Relaxed structures from a DFT study of Ta on Si's site at the Frank partial of interstitial type in Si (Fd-3m)

They can include metastable forms and reference structures, such as a clean host or a free molecule. Learned potentials proposed many of the starting structures, and made any amorphous part.

The defect in the dipole's cell (Si623Ta, charge +1), relaxed in r2SCAN:
624
Lattice="20.0514 -20.3168 -0.0005 20.2121 20.3168 -0.0013 0 0 15.3992" pbc="T T T"
Si 25.353 -12.397 0.016
Si 25.369 -10.055 0.048
Si 18.649 -9.758 0.019
Si 14.117 -9.162 0.008
Si 20.899 -9.008 0.035
Si 14.137 -6.769 0.043
Si 27.816 2.926 0.044
Si 25.548 6.808 0.025
Si 18.797 9.018 0.032
Si 21.043 9.772 0.012
Si 14.34 12.386 0.018
Si 27.652 -9.534 0.088
Si 27.653 -7.154 0.095
Si 20.926 -6.656 0.068
Si 29.929 -6.636 0.083
Si 23.207 -5.966 0.083
Si 16.372 -5.898 0.063
Si 29.962 -4.267 0.105
Si 23.252 -3.589 0.116
Si 16.387 -3.518 0.11
Si 25.54 -2.87 0.132
Si 11.802 -2.811 0.118
Si 18.666 -2.737 0.114
Si 21.029 2.753 0.106
Si 23.303 3.542 0.091
Si 16.45 3.6 0.126
Si 23.32 5.922 0.05
Si 16.493 5.975 0.088
Si 9.775 6.557 0.122
Si 18.771 6.667 0.066
Si 12.041 7.132 0.107
Si 12.04 9.511 0.087
Si 14.323 10.044 0.05
Si 18.71 -0.365 0.174
Si 25.425 -0.446 0.193
Si 20.984 0.381 0.164
Si 14.164 2.89 0.157
Si 9.755 4.161 0.171
Si 14.176 0.47 0.27
Si 27.584 0.473 0.328
Si 11.914 -0.296 0.423
Si 8.296 -1.337 1.476
Si 6.007 -1.135 1.605
Si 31.287 1.31 1.63
Si 33.706 -1.139 1.744
Si 5.947 1.126 1.662
Si 33.593 1.118 1.703
Si 3.836 1.956 1.75
Si 22.08 18.35 1.744
Si 19.74 -19.148 1.768
Si 6.385 -4.763 1.844
Si 8.504 -3.632 1.842
Si 35.831 -1.949 1.785
Si 37.805 1.981 1.758
Si 22.129 16.009 1.841
Si 19.932 19.159 1.77
Si 24.113 -16.061 1.875
Si 17.557 -15.994 1.855
Si 19.753 -15.2 1.867
Si 26.438 -13.253 1.94
Si 13.069 -13.208 1.881
Si 19.754 -12.867 1.904
Si 15.258 -12.234 1.899
Si 21.991 -12.138 1.92
Si 15.272 -9.874 1.93
Si 10.809 -9.567 1.897
Si 17.502 -9.017 1.947
Si 10.857 -7.188 1.89
Si 33.342 -4.762 1.913
Si 35.627 -4.255 1.881
Ta 29.354 -0.556 1.88
Si 31.148 3.653 1.867
Si 6.357 4.738 1.899
Si 33.288 4.774 1.856
Si 28.831 7.227 1.894
Si 22.191 9.036 1.94
Si 28.885 9.605 1.893
Si 24.417 9.898 1.92
Si 17.706 12.149 1.919
Si 24.429 12.254 1.887
Si 19.938 12.883 1.898
Si 13.256 13.232 1.947
Si 26.613 13.228 1.868
Si 19.936 15.214 1.861
Si 28.738 -10.447 2.017
Si 22.017 -9.8 1.956
Si 24.296 -9.171 1.974
Si 31.005 -7.518 2.022
Si 24.328 -6.801 2.001
Si 17.523 -6.655 1.983
Si 26.615 -6.178 2.017
Si 12.98 -6.028 1.971
Si 19.787 -5.879 1.997
Si 26.694 -3.751 2.034
Si 12.97 -3.592 2.033
Si 19.822 -3.515 2.033
Si 29.042 -3.189 2.032
Si 22.112 -2.781 2.044
Si 15.232 -2.736 2.042
Si 24.457 2.76 2.021
Si 19.881 3.53 2.031
Si 26.704 3.65 2.008
Si 19.913 5.894 1.994
Si 26.703 6.079 1.955
Si 13.106 6.2 2.037
Si 22.173 6.674 1.975
Si 15.386 6.82 2.011
Si 8.691 7.491 2.032
Si 15.41 9.182 1.978
Si 17.684 9.814 1.955
Si 10.957 10.424 2.017
Si 22.124 -0.404 2.098
Si 17.574 0.421 2.109
Si 24.389 0.363 2.139
Si 17.594 2.797 2.053
Si 10.788 3.154 2.131
Si 13.068 3.794 2.073
Si 15.307 -0.341 2.167
Si 10.873 0.717 2.424
Si 8.82 -0.067 3.339
Si 5.028 -1.925 3.552
Si 7.144 1.596 3.583
Si 34.65 1.943 3.602
Si 20.749 -18.341 3.698
Si 32.543 -1.625 3.675
Si 2.873 -1.157 3.659
Si 36.84 -1.144 3.7
Si 30.85 0.073 3.722
Si 2.836 1.156 3.675
Si 36.805 1.17 3.671
Si 18.926 18.352 3.701
Si 20.826 -15.999 3.787
Si 23.044 -15.261 3.803
Si 16.461 -15.225 3.783
Si 16.43 -12.902 3.819
Si 23.076 -12.947 3.842
Si 18.644 -12.094 3.832
Si 11.956 -10.223 3.823
Si 9.708 -6.536 3.806
Si 5.181 -4.213 3.76
Si 9.728 -4.146 3.79
Si 32.262 -3.914 3.841
Si 7.439 3.881 3.821
Si 29.948 4.193 3.812
Si 34.501 4.235 3.773
Si 29.985 6.583 3.811
Si 32.123 7.73 3.81
Si 25.575 9.194 3.849
Si 27.737 10.258 3.819
Si 21.05 12.113 3.826
Si 27.784 12.622 3.798
Si 23.261 12.924 3.809
Si 16.616 12.95 3.842
Si 23.225 15.245 3.771
Si 16.649 15.264 3.806
Si 18.861 16.01 3.783
Si 25.356 -12.391 3.865
Si 25.374 -10.047 3.898
Si 18.654 -9.752 3.868
Si 27.657 -9.52 3.935
Si 14.119 -9.16 3.858
Si 20.905 -9.001 3.883
Si 27.658 -7.135 3.944
Si 14.138 -6.768 3.892
Si 20.937 -6.649 3.916
Si 23.221 -5.956 3.928
Si 16.374 -5.896 3.912
Si 27.898 2.874 3.924
Si 23.312 3.538 3.945
Si 23.323 5.919 3.902
Si 16.493 5.975 3.939
Si 18.771 6.668 3.917
Si 25.553 6.803 3.884
Si 18.797 9.018 3.883
Si 12.038 9.513 3.941
Si 21.044 9.772 3.862
Si 14.322 10.043 3.903
Si 14.34 12.384 3.873
Si 29.926 -6.581 3.963
Si 29.954 -4.19 3.994
Si 23.285 -3.577 3.952
Si 16.389 -3.517 3.959
Si 25.586 -2.859 3.963
Si 11.801 -2.811 3.968
Si 18.669 -2.737 3.963
Si 18.717 -0.365 4.026
Si 25.666 -0.435 4.011
Si 20.994 0.38 4.018
Si 28.011 0.364 3.966
Si 21.037 2.752 3.958
Si 14.164 2.89 4.007
Si 16.45 3.6 3.976
Si 9.753 4.161 4.021
Si 9.773 6.557 3.973
Si 12.039 7.133 3.959
Si 14.175 0.47 4.12
Si 11.913 -0.296 4.273
Si 8.291 -1.336 5.327
Si 6.002 -1.135 5.456
Si 5.942 1.126 5.514
Si 33.783 1.143 5.55
Si 31.533 1.442 5.509
Si 19.736 -19.145 5.62
Si 35.859 -1.961 5.628
Si 33.754 -1.119 5.591
Si 3.83 1.957 5.603
Si 37.8 1.983 5.615
Si 22.081 18.353 5.595
Si 19.933 19.161 5.622
Si 24.111 -16.061 5.726
Si 17.554 -15.992 5.705
Si 19.751 -15.201 5.716
Si 13.089 -13.187 5.733
Si 15.271 -12.219 5.749
Si 10.81 -9.568 5.747
Si 10.858 -7.189 5.74
Si 6.385 -4.763 5.694
Si 35.636 -4.26 5.733
Si 8.503 -3.631 5.692
Si 31.192 3.721 5.721
Si 6.356 4.74 5.748
Si 33.319 4.808 5.712
Si 28.834 7.224 5.747
Si 28.887 9.603 5.743
Si 24.429 12.253 5.737
Si 19.938 12.884 5.748
Si 26.613 13.228 5.719
Si 19.937 15.214 5.712
Si 22.128 16.012 5.69
Si 26.438 -13.252 5.79
Si 19.753 -12.869 5.754
Si 21.988 -12.141 5.77
Si 15.279 -9.863 5.78
Si 22.014 -9.804 5.805
Si 24.29 -9.176 5.824
Si 17.509 -9.01 5.796
Si 17.529 -6.649 5.832
Si 12.981 -6.029 5.82
Si 19.794 -5.874 5.844
Si 33.345 -4.751 5.768
Si 19.914 5.893 5.843
Si 26.717 6.06 5.806
Si 22.174 6.673 5.824
Si 22.192 9.035 5.79
Si 15.41 9.182 5.83
Si 17.683 9.815 5.805
Si 24.418 9.897 5.771
Si 17.706 12.15 5.77
Si 13.255 13.241 5.798
Si 28.738 -10.442 5.866
Si 31.004 -7.507 5.876
Si 24.318 -6.811 5.852
Si 26.598 -6.192 5.871
Si 26.647 -3.78 5.892
Si 12.97 -3.593 5.882
Si 19.835 -3.51 5.877
Si 28.924 -3.133 5.936
Si 22.131 -2.78 5.881
Si 15.233 -2.737 5.891
Si 22.188 -0.405 5.919
Si 24.484 0.353 5.935
Si 17.596 2.796 5.902
Si 24.483 2.752 5.866
Si 19.883 3.53 5.879
Si 26.732 3.624 5.858
Si 13.067 3.794 5.922
Si 13.105 6.2 5.886
Si 15.385 6.82 5.861
Si 8.691 7.495 5.882
Si 10.956 10.432 5.869
Si 15.308 -0.342 6.016
Si 17.576 0.42 5.957
Si 10.787 3.153 5.98
Si 28.846 -0.669 6.159
Si 10.871 0.716 6.273
Si 8.818 -0.066 7.189
Si 30.853 0.066 7.252
Si 5.024 -1.923 7.405
Si 7.142 1.597 7.433
Si 32.534 -1.59 7.493
Si 2.868 -1.156 7.514
Si 2.828 1.157 7.529
Si 34.697 1.951 7.497
Si 20.739 -18.342 7.557
Si 20.823 -15.999 7.638
Si 16.468 -15.22 7.638
Si 5.18 -4.213 7.61
Si 9.727 -4.146 7.639
Si 36.843 -1.144 7.555
Si 36.837 1.169 7.552
Si 34.512 4.242 7.632
Si 27.785 12.62 7.647
Si 23.224 15.248 7.62
Si 18.863 16.009 7.635
Si 18.928 18.351 7.555
Si 23.041 -15.262 7.654
Si 16.433 -12.899 7.671
Si 23.075 -12.948 7.692
Si 25.354 -12.392 7.715
Si 18.646 -12.093 7.683
Si 11.957 -10.224 7.674
Si 25.372 -10.048 7.747
Si 18.653 -9.753 7.718
Si 14.119 -9.159 7.708
Si 20.902 -9.005 7.733
Si 14.139 -6.768 7.742
Si 9.708 -6.537 7.655
Si 32.253 -3.882 7.678
Si 7.438 3.881 7.67
Si 29.955 4.188 7.662
Si 23.328 5.914 7.748
Si 29.983 6.575 7.666
Si 25.559 6.796 7.729
Si 32.122 7.729 7.66
Si 18.797 9.019 7.731
Si 25.578 9.189 7.697
Si 21.043 9.774 7.71
Si 27.739 10.255 7.67
Si 21.05 12.114 7.676
Si 14.34 12.388 7.722
Si 23.26 12.928 7.657
Si 16.617 12.951 7.694
Si 16.651 15.265 7.661
Si 27.657 -9.52 7.787
Si 27.656 -7.137 7.794
Si 20.93 -6.654 7.766
Si 29.919 -6.558 7.806
Si 23.21 -5.966 7.78
Si 16.376 -5.896 7.761
Si 29.939 -4.158 7.837
Si 23.259 -3.589 7.81
Si 16.393 -3.516 7.806
Si 25.547 -2.88 7.827
Si 11.801 -2.812 7.817
Si 18.675 -2.737 7.806
Si 21.023 0.378 7.843
Si 21.043 2.75 7.802
Si 27.896 2.837 7.793
Si 23.32 3.532 7.785
Si 16.449 3.6 7.823
Si 16.493 5.974 7.787
Si 9.773 6.558 7.822
Si 18.77 6.668 7.764
Si 12.039 7.134 7.808
Si 12.038 9.515 7.79
Si 14.322 10.046 7.753
Si 25.549 -0.457 7.923
Si 18.735 -0.366 7.862
Si 14.163 2.889 7.854
Si 9.752 4.161 7.87
Si 14.173 0.469 7.966
Si 11.912 -0.297 8.121
Si 27.807 0.316 8.055
Si 8.292 -1.336 9.176
Si 31.371 1.35 9.245
Si 6.004 -1.134 9.306
Si 33.731 -1.115 9.42
Si 5.94 1.126 9.364
Si 33.658 1.145 9.363
Si 19.739 -19.147 9.491
Si 6.385 -4.763 9.544
Si 8.503 -3.631 9.541
Si 35.838 -1.951 9.477
Si 3.828 1.956 9.455
Si 37.806 1.981 9.495
Si 22.131 16.011 9.542
Si 22.075 18.351 9.451
Si 19.926 19.16 9.481
Si 24.111 -16.061 9.576
Si 17.554 -15.993 9.56
Si 19.75 -15.202 9.569
Si 26.438 -13.252 9.639
Si 13.08 -13.202 9.581
Si 19.751 -12.87 9.605
Si 15.263 -12.227 9.599
Si 21.986 -12.143 9.621
Si 15.274 -9.87 9.63
Si 10.81 -9.569 9.598
Si 17.503 -9.015 9.646
Si 10.858 -7.19 9.59
Si 33.333 -4.742 9.604
Si 35.625 -4.252 9.58
Si 31.185 3.656 9.557
Si 6.356 4.739 9.598
Si 33.303 4.788 9.562
Si 28.834 7.223 9.598
Si 22.192 9.036 9.636
Si 28.886 9.601 9.596
Si 24.416 9.902 9.614
Si 17.707 12.149 9.62
Si 24.428 12.257 9.583
Si 19.939 12.884 9.599
Si 13.252 13.249 9.643
Si 26.613 13.228 9.568
Si 19.939 15.215 9.563
Si 28.738 -10.443 9.715
Si 22.01 -9.808 9.656
Si 24.286 -9.182 9.674
Si 31 -7.499 9.718
Si 24.309 -6.819 9.703
Si 17.523 -6.654 9.682
Si 26.589 -6.203 9.723
Si 12.981 -6.029 9.67
Si 19.787 -5.88 9.695
Si 26.627 -3.795 9.747
Si 12.972 -3.593 9.73
Si 19.821 -3.516 9.73
Si 22.11 -2.785 9.738
Si 15.235 -2.737 9.738
Si 17.594 2.795 9.747
Si 24.466 2.755 9.721
Si 19.88 3.529 9.721
Si 26.722 3.618 9.705
Si 19.912 5.893 9.689
Si 26.714 6.058 9.658
Si 13.107 6.197 9.733
Si 22.172 6.674 9.667
Si 15.386 6.818 9.709
Si 8.691 7.494 9.732
Si 15.411 9.181 9.677
Si 17.684 9.814 9.654
Si 10.954 10.437 9.714
Si 28.905 -3.158 9.801
Si 22.137 -0.409 9.788
Si 17.578 0.419 9.793
Si 24.406 0.358 9.821
Si 10.788 3.153 9.829
Si 13.068 3.792 9.77
Si 15.309 -0.343 9.859
Si 28.818 -0.716 10.084
Si 10.874 0.716 10.122
Si 8.822 -0.067 11.037
Si 30.83 0.057 11.101
Si 5.027 -1.925 11.254
Si 32.516 -1.596 11.331
Si 7.147 1.596 11.28
Si 34.595 1.929 11.33
Si 20.746 -18.343 11.417
Si 2.872 -1.157 11.364
Si 36.817 -1.145 11.408
Si 2.834 1.155 11.386
Si 36.762 1.168 11.397
Si 18.909 18.354 11.411
Si 20.825 -16 11.49
Si 23.042 -15.263 11.504
Si 16.455 -15.231 11.489
Si 16.424 -12.908 11.521
Si 23.074 -12.949 11.543
Si 18.638 -12.1 11.533
Si 11.956 -10.228 11.524
Si 9.709 -6.535 11.505
Si 5.181 -4.213 11.46
Si 9.729 -4.146 11.488
Si 32.246 -3.889 11.525
Si 7.439 3.881 11.519
Si 29.957 4.167 11.498
Si 34.496 4.226 11.483
Si 29.988 6.561 11.511
Si 32.121 7.723 11.508
Si 25.572 9.202 11.54
Si 27.738 10.258 11.519
Si 21.05 12.112 11.525
Si 27.785 12.622 11.498
Si 23.261 12.925 11.507
Si 16.616 12.952 11.542
Si 23.225 15.246 11.471
Si 16.649 15.266 11.503
Si 18.86 16.011 11.483
Si 25.354 -12.394 11.566
Si 25.37 -10.051 11.597
Si 18.647 -9.759 11.568
Si 27.656 -9.526 11.637
Si 14.117 -9.162 11.558
Si 20.896 -9.01 11.583
Si 27.652 -7.143 11.645
Si 14.137 -6.77 11.592
Si 20.923 -6.659 11.617
Si 23.203 -5.972 11.631
Si 16.372 -5.898 11.611
Si 27.882 2.84 11.645
Si 23.297 3.543 11.631
Si 23.318 5.923 11.596
Si 16.494 5.974 11.636
Si 18.771 6.667 11.614
Si 25.545 6.816 11.564
Si 18.797 9.018 11.581
Si 12.04 9.507 11.63
Si 21.044 9.772 11.56
Si 14.323 10.044 11.599
Si 14.34 12.386 11.564
Si 29.917 -6.571 11.657
Si 29.933 -4.171 11.695
Si 23.245 -3.595 11.663
Si 16.387 -3.519 11.658
Si 25.532 -2.889 11.68
Si 11.803 -2.812 11.666
Si 18.665 -2.739 11.66
Si 18.704 -0.367 11.714
Si 20.973 0.381 11.695
Si 21.025 2.753 11.65
Si 14.164 2.889 11.704
Si 16.451 3.599 11.672
Si 9.753 4.16 11.72
Si 9.774 6.556 11.671
Si 12.04 7.129 11.653
Si 25.511 -0.466 11.783
Si 14.179 0.469 11.815
Si 27.767 0.315 11.928
Si 11.916 -0.297 11.969
Si 8.296 -1.336 13.025
Si 31.294 1.322 13.129
Si 6.008 -1.135 13.155
Si 5.951 1.126 13.213
Si 33.597 1.137 13.242
Si 19.714 -19.147 13.333
Si 35.812 -1.952 13.335
Si 33.692 -1.122 13.274
Si 3.842 1.956 13.303
Si 37.769 1.976 13.331
Si 22.076 18.351 13.298
Si 19.926 19.159 13.326
Si 24.113 -16.061 13.425
Si 17.55 -15.997 13.408
Si 19.747 -15.205 13.418
Si 13.072 -13.21 13.432
Si 15.258 -12.233 13.449
Si 10.809 -9.569 13.446
Si 10.857 -7.19 13.44
Si 6.386 -4.762 13.394
Si 33.344 -4.756 13.44
Si 35.631 -4.257 13.426
Si 8.505 -3.631 13.391
Si 31.164 3.643 13.414
Si 6.357 4.738 13.448
Si 33.292 4.777 13.414
Si 28.835 7.219 13.44
Si 28.887 9.6 13.444
Si 24.429 12.255 13.435
Si 19.938 12.883 13.448
Si 26.613 13.229 13.418
Si 19.935 15.214 13.411
Si 22.128 16.01 13.391
Si 26.438 -13.254 13.489
Si 19.748 -12.873 13.454
Si 21.984 -12.145 13.47
Si 15.271 -9.874 13.48
Si 22.008 -9.81 13.505
Si 24.284 -9.185 13.524
Si 17.501 -9.018 13.497
Si 31.01 -7.534 13.549
Si 17.52 -6.656 13.533
Si 12.98 -6.029 13.52
Si 19.783 -5.882 13.546
Si 26.68 3.673 13.515
Si 19.911 5.894 13.542
Si 26.697 6.092 13.49
Si 22.17 6.675 13.521
Si 22.191 9.036 13.488
Si 15.41 9.182 13.526
Si 17.684 9.814 13.504
Si 24.416 9.899 13.467
Si 17.706 12.15 13.469
Si 13.256 13.236 13.488
Si 28.738 -10.448 13.565
Si 24.306 -6.821 13.553
Si 26.588 -6.211 13.573
Si 26.615 -3.799 13.599
Si 12.97 -3.593 13.582
Si 19.816 -3.519 13.582
Si 22.104 -2.786 13.591
Si 15.232 -2.737 13.591
Si 22.092 -0.409 13.626
Si 24.338 0.367 13.646
Si 17.592 2.796 13.601
Si 24.441 2.765 13.56
Si 19.878 3.53 13.577
Si 13.069 3.794 13.621
Si 13.107 6.2 13.584
Si 15.387 6.819 13.559
Si 8.691 7.49 13.581
Si 10.959 10.413 13.555
Si 28.901 -3.189 13.664
Si 15.306 -0.342 13.715
Si 17.572 0.421 13.654
Si 10.789 3.153 13.679
Si 28.726 -0.741 13.999
Si 10.877 0.716 13.971
Si 8.825 -0.068 14.888
Si 30.799 -0.039 15.01
Si 5.03 -1.925 15.102
Si 7.151 1.596 15.132
Si 20.75 -18.342 15.248
Si 32.529 -1.653 15.221
Si 2.874 -1.157 15.21
Si 2.837 1.155 15.224
Si 36.753 1.166 15.249
Si 34.579 1.927 15.188
Si 20.825 -16.001 15.337
Si 16.456 -15.232 15.337
Si 5.181 -4.213 15.309
Si 9.728 -4.146 15.339
Si 36.819 -1.146 15.253
Si 29.934 4.173 15.346
Si 34.496 4.225 15.33
Si 27.785 12.621 15.347
Si 23.225 15.245 15.32
Si 18.858 16.01 15.333
Si 18.911 18.354 15.254
Si 23.042 -15.263 15.353
Si 23.073 -12.95 15.392
Si 16.424 -12.909 15.37
Si 18.639 -12.1 15.383
Si 11.955 -10.225 15.373
Si 9.708 -6.536 15.354
Si 32.262 -3.942 15.374
Si 7.441 3.881 15.369
Si 29.983 6.571 15.365
Si 32.118 7.726 15.357
Si 25.573 9.197 15.395
Si 27.737 10.257 15.367
Si 21.05 12.113 15.376
Si 23.261 12.924 15.358
Si 16.616 12.952 15.392
Si 16.646 15.267 15.356
